Q: What does GGA-PBEsol give for Ga3P2Sb (I-4m2, tetragonal)?
A: The elastic constant C33 is 111.7 GPa, the elastic constant C44 is 51.14 GPa, the Poisson's ratio (Voigt–Reuss–Hill average) is 0.250, the empirically predicted hardness HV is 6.433 GPa, the polycrystalline longitudinal elastic wave velocity vl is 5.163 km s⁻¹ and the transverse sound velocity vt of the polycrystalline aggregate is 2.981 km s⁻¹.